At the r2SCAN level, Sc₆TiIn₅ (space group Cmmm) shows a C11 of 148 GPa, a C12 of 14.8 GPa, a C13 of 68.7 GPa, a C22 of 143 GPa, a C23 of 61.1 GPa and a C33 of 90.0 GPa.
According to r2SCAN, Ca2RhZn3 (space group R-3m) has a C11 of 111 GPa, a C12 of 49.7 GPa, a C13 of 52.8 GPa, a C33 of 137 GPa, a C44 of 37.1 GPa and a C14 of 9.5 GPa.
At the r2SCAN+U level, NaWO3 (space group Pm-3m) shows a C11 of 480 GPa, a C12 of 82.3 GPa and a C44 of 69.6 GPa.
At the r2SCAN+U level, Mn₄FeO₈ (space group C2/m) shows a C11 of 261 GPa, a C12 of 74.1 GPa, a C13 of 41.1 GPa, a C22 of 315 GPa, a C23 of 44.1 GPa and a C33 of 106 GPa.
According to r2SCAN+U, Cr3B7O13I (space group F-43c) has a C11 of 345 GPa, a C12 of 77.0 GPa and a C44 of 94.5 GPa.
According to r2SCAN, Ba₃Ag₂In₉ (space group Immm) has a C44 of 32.3 GPa, a C55 of 20.4 GPa and a C66 of 37.2 GPa.
According to r2SCAN, VRh2Ir (space group Ama2) has a C11 of 584 GPa, a C12 of 175 GPa, a C13 of 175 GPa, a C22 of 535 GPa, a C23 of 184 GPa and a C33 of 538 GPa.
According to r2SCAN, BaSeO3 (space group P21/m) has a C11 of 97.0 GPa, a C12 of 46.5 GPa, a C13 of 28.5 GPa, a C22 of 95.0 GPa, a C23 of 23.3 GPa and a C33 of 83.2 GPa.
According to r2SCAN, double perovskite Sr₂LuIrO₆ has a C44 of 62.2 GPa, a C55 of 57.3 GPa, a C66 of 85.9 GPa, a C15 of -4.6 GPa, a C25 of -2.4 GPa and a C35 of 5.6 GPa.
At the r2SCAN level, AgSeS (space group P2/m) shows a C44 of 10.3 GPa, a C55 of 17.1 GPa, a C66 of 7.6 GPa, a C15 of -16.0 GPa, a C25 of -2.0 GPa and a C35 of -4.7 GPa.
At the r2SCAN level, Ag4SnSe5 (space group I4/m) shows a C11 of 92.0 GPa, a C12 of 38.2 GPa, a C13 of 46.6 GPa, a C33 of 128 GPa, a C44 of 18.7 GPa and a C66 of 26.5 GPa.
According to r2SCAN, BiCuOS (space group C2221) has a C44 of 1.6 GPa, a C55 of 30.5 GPa and a C66 of 4.2 GPa.
At the r2SCAN level, calcium tetrafluoroborate (space group C2/m) shows a C46 of -19.1 GPa.
According to r2SCAN, Cu₂Al₂TeS₃ (space group C2) has a C44 of 46.2 GPa, a C55 of 31.3 GPa, a C66 of 47.4 GPa, a C15 of -12.9 GPa, a C25 of 1.6 GPa and a C35 of 14.1 GPa.
According to r2SCAN+U, SrLaNiRuO₆ (space group Pc) has a C46 of 1.8 GPa.
At the r2SCAN level, BaHfSi₂O₇ (space group C2) shows a C44 of 95.9 GPa, a C55 of 88.3 GPa, a C66 of 48.6 GPa, a C15 of -11.2 GPa, a C25 of 45.5 GPa and a C35 of 14.5 GPa.
At the r2SCAN+rVV10 level, C₁₂H₁₂N₂O₂S (space group P-1) shows a C44 of 9.5 GPa, a C55 of 8.2 GPa, a C66 of 3.4 GPa, a C14 of 0.7 GPa, a C15 of -1.6 GPa and a C16 of 0.3 GPa.
At the r2SCAN level, Sr₃Ca₄Sn₃N₂ (space group Cmmm) shows a C11 of 99.5 GPa, a C12 of 22.9 GPa, a C13 of 28.9 GPa, a C22 of 69.8 GPa, a C23 of 23.7 GPa and a C33 of 93.6 GPa.
At the r2SCAN level, orthorhombic tin difluoride shows a C11 of 18.4 GPa, a C12 of 20.5 GPa, a C13 of 5.1 GPa, a C22 of 28.3 GPa, a C23 of 8.6 GPa and a C33 of 22.8 GPa.
At the r2SCAN level, Pd₃Ag₃Au₂ (space group Pmmm) shows a C44 of 62.9 GPa, a C55 of 65.3 GPa and a C66 of 46.0 GPa.
At the r2SCAN level, LaCoGa₅ (space group P4/mmm) shows a C11 of 168 GPa, a C12 of 40.5 GPa, a C13 of 45.1 GPa, a C33 of 167 GPa, a C44 of 50.9 GPa and a C66 of 55.2 GPa.
According to r2SCAN, LiPdGaO₄ (space group Imma) has a C11 of 231 GPa, a C12 of 64.4 GPa, a C13 of 91.4 GPa, a C22 of 249 GPa, a C23 of 101 GPa and a C33 of 205 GPa.
At the r2SCAN level, GaAl₅ (space group Cmmm) shows a C44 of 30.4 GPa, a C55 of 34.0 GPa and a C66 of 34.6 GPa.
At the r2SCAN+U level, Pb₂V₅O₁₂ (space group P2/c) shows a C11 of 197 GPa, a C12 of 42.2 GPa, a C13 of 61.0 GPa, a C22 of 42.0 GPa, a C23 of 38.0 GPa and a C33 of 195 GPa.